First-principles data

clean (-111)-oriented monoclinic HfO2 surface, surface Hf atom (bonded to 6 O and H; 0.8 Å below the adsorbate-free surface's top heavy atom; one of 2 alike) beside reacted trisilylamine (split into SiH3 (on O) and H6NSi2 (on Hf)), θ = 0.76 nm⁻²; r2SCAN on r2SCAN+rVV10 geometries (remark: other products may be lower); Bader charge on Hf in the ground state: 2.61 e; Bader charge of Hf with the core hole (hole charge included): 2.74 e; highest minus lowest initial-state Hf 4f7/2 core-level shift (CLS) among like atoms: 0.35 eV